First-principles data

* Pb2MoWO8 [I-4], [110] axis strained uniaxially by -1%: DFT-PBE (remark: doubtful) electron effective mass m* 1.25 m₀
* Na4SiCS6 [C2]: DFT-PBE electron effective mass m* 1.06 m₀
* ZnSiO3 [R32], +3% uniaxial strain along [11-20]: DFT-PBEsol electron effective mass m* 0.31 m₀
* HfSiC2 [Cm], +1.2% [001]/[010] shear strain: DFT-PBEsol (remark: doubtful) electron effective mass m* 0.73 m₀
* Ga5AlN6 [R3], (0001)-plane biaxial strain: -2.4%: DFT (LDA) electron effective mass m* 0.22 m₀
* GaAl6PAs6 [Imm2], +4.5% shear strain between [010] and [100]: DFT-PBEsol (remark: doubtful) electron effective mass m* 0.44 m₀
* La2ScAlO6 [I4/m], +3% biaxial strain in the (001) plane: DFT-PBE electron effective mass m* 0.77 m₀
* InBr [Cmcm]: DFT-r2SCAN electron effective mass m* 0.25 m₀
* h-BN: GLLB-SC electron effective mass m* 0.67 m₀
* Cs2K3NaO2Te [P-4m2]: DFT-PBEsol (remark: doubtful: the gap is so narrow that the bands may be inverted) electron effective mass m* 0.32 m₀
* high tridymite (SiO2), (11-20)-plane biaxial strain: -3%: PBE+D3(BJ) electron effective mass m* 1.23 m₀ [expt.: SiO2 (amorphous): electron mass = 0.5 m_e (film, tunnelling effective mass, thermally grown thin oxide, Fowler-Nordheim tunnelling)]
* tetragonal BiOBr [P4/nmm]: DFT-r2SCAN electron effective mass m* 0.38 m₀